With derived from displacements and Berry phases for the dielectric response (r2SCAN+rVV10), we obtain for Mg<sub>4</sub>MnSTe<sub>4</sub> [I-4] an average frequency of the IR-active modes of 243 cm^-1.
Calculations on RbGdTi2O6 [Cmc21] with derived from displacements and Berry phases for the dielectric response (r2SCAN) yield an average frequency of the IR-active modes of 191 cm^-1.
With derived from displacements and Berry phases for the dielectric response (r2SCAN+U), we obtain for Fe<sub>2</sub>O<sub>5</sub>Ti [Cmcm] an average frequency of the IR-active modes of 265 cm^-1.
With derived from displacements and Berry phases for the dielectric response (r2SCAN), we obtain for LiO<sub>3</sub>Ru [R3c] an average frequency of the IR-active modes of 237 cm^-1.
With derived from displacements and Berry phases for the dielectric response (r2SCAN), we obtain for perovskite GdO<sub>3</sub>Sc an average frequency of the IR-active modes of 176 cm^-1.
With derived from displacements and Berry phases for the dielectric response (r2SCAN+U), we obtain for ScVO3 [Pnma] an average frequency of the IR-active modes of 238 cm^-1.
With derived from displacements and Berry phases for the dielectric response (r2SCAN+U), we obtain for GdMoO<sub>6</sub>Ti [P2<sub>1</sub>2<sub>1</sub>2<sub>1</sub>] an average frequency of the IR-active modes of 175 cm^-1.
Calculations on BiFe<sub>2</sub>O<sub>6</sub>Sb [R3] with derived from displacements and Berry phases for the dielectric response (r2SCAN+U) yield an average frequency of the IR-active modes of 193 cm^-1.